DFT results

Formula & Symmetry & Case & Functional & Result \\
\hline
Ba1 Ca2 La1 Ni1 & P4/mmm, No. 123 & - & DFT-PBEsol & calculated band gap 0.00 eV \\
B3 P2 Sb1 & P3m1, No. 156 & -0.75% biaxial strain parallel to (0001) & sX-LDA & calculated band gap 0.41 eV \\
Ac2 Cl2 S1 Se1 & P$\bar{4}$m2, No. 115 & - & DFT-r2SCAN & highest zone-centre vibration of the computed cell 237.6 cm⁻¹; energy of mixing from AcSCl and AcSeCl in the F-43m structure 3.061 meV/atom \\
Au1 H1 Rb2 & R$\bar{3}$m, No. 166 & - & DFT-HSE06 & calculated band gap 2.93 eV \\